DFT results

Within PBE, Mo2CrP (space group I-42m) is found to have a density of 8.29 g/cc, a signed distance to the hull of all other phases (positive above) of 63 meV/atom, an E_coh per atom of 5.35 eV atom⁻¹ and a N(E_F) of 0.84 per eV per atom.